DFT results

[r2SCAN+rVV10//rev-vdW-DF2] Ni(CH2CHCH)(a) → Ni(a) + CH2CHCH(a) on the NiAl(110) surface terminated by both Al and Ni (remark: this method puts whole depositions too far uphill): reaction energy E_rxn, non-interacting separate adsorbates = 0.56 eV
[rev-vdW-DF2] the reaction C2* → 2 C* on Co/Si-terminated CoSi(100) precovered with 15.4 Si per nm², 1.17 nm² cell (remark: not checked against measurements; the surface itself rearranges): reaction energy E_rxn, non-interacting separate adsorbates = -0.78 eV